Calculated properties

We ran DFT (PBEsol) on Cl5Cs3Tl2 in P4/mmm, tetragonal and found that its reciprocal of the direction-averaged inverse hole effective mass is 2.317 m_0. We ran DFT (PBE) on CuTa in Cmcm, orthorhombic and found that its calculated band gap Eg is 0.0 eV. We ran DFT (PBE) on In2B2N3P in Cm and found that its a-axis length is 12.06 Å, its length of lattice vector b is 3.305 Å, its cell length c is 5.534 Å, its theoretical density is 5.406 g/cc, its mean nearest-neighbor separation is 1.748 Å and its conventional unit cell angle β is 115.5 deg. When Hf2O6Th in C2/m, monoclinic is calculated with r2SCAN meta-GGA, the mean atomic volume is 15 Å³/atom.